Computed values

Pd2Cu7Sn3 (space group P3m1)
functional: DFT (LDA)
remark: doubtful: it includes the strain energy of another functional's geometry
formation energy from the elements: -0.07 eV atom⁻¹

Mg2ScNi9 (space group R-3m)
functional: GAM
remark: doubtful: it includes the strain energy of another functional's geometry
formation energy from the elements: -0.06 eV atom⁻¹